H interstitial defect in the vicinity of the monoclinic HfO2(001)/a-SiO2 interface (amorphous SiO2 layer, 1.5 Å away from interface 1, bonded to 1 oxygen when the charge is +1, and to 1 hafnium and 1 silicon when it is -1) was studied in r²SCAN (remark: one site in one model; a metastable level in HSE06; the H stays a proton, with its electrons on the stack's own atoms; the same calculation in HSE06 missed its lab check), where its E_t − E_V (+1/0, m-HfO2) equals 4.40 eV and its E_t − E_V (0/-1, m-HfO2) equals 1.99 eV.